{"formula": "gas-phase reaction cyclo[C(CH(CH3)2)CH2CH2C(CH3)CHCH] → cyclo[C(CH(CH3)2)CHCH2C(CH2)CHCH] + H2", "xc": "CCSD(T)//PBE0-D3(BJ)", "remark": "not checked against measurements", "reaction enthalpy at 298 K [kJ/mol]": 116.8}
{"formula": "the gas-phase reaction Mg(NHMe)2 → MgH(NHMe) + HN=CH2", "xc": "CCSD(T)//PBE0-D3(BJ)", "remark": "not checked against measurements", "reaction enthalpy at 298 K [kJ/mol]": 147.4}